1. gas-phase dissociative electron attachment e⁻ + HfH(NMe2)2 → HfH(NMe2) + NMe2⁻: B2GP-PLYP-D3(BJ)//ωB97X-D3(BJ) (remark: not checked against measurements; the spin-orbit correction may lower a closed shell slightly too much) thermochemical threshold energy at 0 K 3.62 eV
2. wurtzite CuI, 180° domain wall, (21-30) wall plane, IDB* structure, kink-kink separation 2.5 cells, kink-mediated wall motion using the existing kinks, ε_biax = -3% (⊥ polar axis): LDA on r2SCAN+rVV10 geometries (remark: not checked against measurements; a lower form on the path isn't counted) wall energy -32.4 mJ/m²